Task: estimate the MS1 result for AgZnSn (space group P63mc).
Answer: density of states within about 0.2 eV of the Fermi energy 0.477 states/eV per atom

Q: What does optB86b-vdW give for TiNb3B4 (space group Pmm2)?
A: The density of states within about 0.2 eV of the Fermi energy is 0.283 states/eV per atom.

Task: estimate the r2SCAN result for monoclinic V2CGe (space group C2/m).
Answer: density of states within about 0.2 eV of the Fermi energy 0.838 states/eV per atom, Fermi-surface average of vF 3.283 10⁵ m/s, polarization-averaged intraband plasma energy 5.176 eV, direction-averaged resistivity scaling figure of merit (ρ0λ) 7.787 10⁻¹⁶ Ω m² and energy difference ΔE with respect to the P63/mmc phase 94.01 meV/atom

Task: estimate the r2SCAN result for hexagonal Sc4AlGaN2 (space group P-6m2).
Answer: density of states within about 0.2 eV of the Fermi energy 0.522 states/eV per atom